Computed values

| Formula | System | Method | Remark | Result |
|---|---|---|---|---|
| C2H2 adsorbed on fluorinated monoclinic HfO2(-111), with 18.3 F per nm² | coverage 0.76 per nm², intact | r2SCAN+rVV10 | the surface is metastable, as it has a lower form | nearest nonbonded approach of adsorbate C to surface Hf 3.36 Å; largest Δd(C-H) on adsorption 0.004 Å; maximum change in C–C bond length upon adsorption 0.003 Å |
| InTe-II | geometry optimized at the r²SCAN level | PBEsol + Boltzmann transport with a constant mean free path | not checked against measurements; without dispersion, so weakly bound layers or chains may lie too far apart | [ρ(B) − ρ(0)]/ρ(0) (orbital, B ⊥ J, mean of three axes, Bλ = 100 T nm) 0.12 %; [ρ(B) − ρ(0)]/ρ(0) (orbital, B ⊥ J, mean of three axes, Bλ = 1000 T nm) 5.2 %; orbital contribution to the longitudinal magnetoresistance at Bλ = 100 T nm, averaged over x, y and z 0.034 %; orbital contribution to the longitudinal magnetoresistance at Bλ = 1000 T nm, averaged over x, y and z 2.2 % |